DFT results

compound	space group	system	functional	remark	result
Zr8Sn	I4/mmm, #139	-	r²SCAN	-	magnetic moment 0.00 μB per atom
scheelite calcium wolframate	-	H at an interstitial site	the study of a defect (r2SCAN, against HSE06's band edges)	-	formation energy of the defect with the Fermi level at mid-gap, under growth conditions that favour it 1.00 eV
Cs3Mo2O8	C2/m, #12	(11-1) slab, on: anion	r2SCAN+U	-	adsorption energy of atomic hydrogen on a surface anion -1.77 eV
Li4Cu6Mg2As4S13	I-42m, #121	-	HSE06	-	calculated Eg (direct) 2.56 eV; mass density 3.33 g/cc; formation energy with respect to competing phases -2 meV per atom
RhIrGe	Pnma	-	r²SCAN	-	average volume per atom 14.1 A^3/atom
Ag2AuSn	Pmmn, #59	-	PBEsol	-	ΔHf -0.09 eV per atom
AgMnF6	P-1	-	HSE06	the magnetic order is undecided	maximum on-site magnetic moment 2.46 μB; magnetization 0.21 T; magnetic energy difference ΔE = E_other − EFM (lowest-energy other order) -3 meV per magnetic atom
In7AsP6	R3, #146	-	r2SCAN+rVV10	-	average volume per atom 25.8 A^3/atom
Zn5Ga10Ge5As4P16	I-4, #82	-	r²SCAN	-	ε_static (point-charge screening) 12.2
Li4CdGe2Te2Se5	P1	-	r2SCAN+rVV10	-	ΔHf -0.80 eV per atom
Li4ZnTeO6	C2/m, #12	-	r2SCAN, harmonic	-	lowest zone-center optical phonon frequency from r2SCAN (imaginary modes shown as negative) 92 1/cm; largest vibrational wavenumber at the Brillouin-zone centre (r2SCAN, LO shift omitted) 679 1/cm; r2SCAN frequency of the softest cell-doubling mode (imaginary shown as negative) 47 1/cm; frequency of the most unstable phonon mode from r2SCAN (negative, or 0 if all modes are stable) 0 1/cm; maximum phonon energy ħω_max (r²SCAN) 771 1/cm; ⟨ωph⟩ (r2SCAN) 375 1/cm
Sc3BO2	P6_3/mmc, #194	-	r²SCAN	-	shear modulus G 85 GPa; Young's modulus 217 GPa
SrInGe4N7	P6_3mc, #186	-	r²SCAN	-	magnetic moment 0.00 μB per atom
RaZn3O4	P3121	-	r2SCAN+rVV10	-	mass density 7.14 g/cc; formation energy with respect to competing phases 58 meV per atom; E_coh per atom 4.15 eV per atom
C4N4S3	Pbcn	-	HSE06	-	calculated bandgap 3.59 eV
Y3AlO6	Cmc2_1, #36	-	HSE06	-	calculated Eg (direct) 6.21 eV; calculated Eg (with SOC) 6.07 eV
B20 cobalt monosilicide	P2_13, #198	-	r²SCAN	-	shear modulus G 132 GPa; Young's modulus 337 GPa
CdSnAs4	Pnma	-	r2SCAN+rVV10	-	shear modulus G 15 GPa; Young's modulus 38 GPa
Mg15BeO16	F-43m, #216	-	LDA	-	magnetic moment 0.00 μB per atom
Ta4C3N	Pm-3m, #221	-	HSEsol	-	mass density 14.99 g/cc; formation energy with respect to competing phases 80 meV per atom
TaZnAl2	P4/mmm, #123	-	r²SCAN	-	average volume per atom 15.6 A^3/atom
titanium(IV) oxide	P2_1/m, #11	He at an interstitial site	r²SCAN	-	interstitial helium binding energy -0.64 eV; ΔV_rel(He_i) 15.0 Å³; ΔM_tot of the cell on adding one He atom 0.00 μB
RbSc2Hf4TiN8	R-3m, #166	-	r²SCAN	-	shear modulus G 126 GPa; Young's modulus 312 GPa
CsAuTe	R-3, #148	(01-12) slab	r2SCAN+rVV10	-	surface energy 0.21 J m-2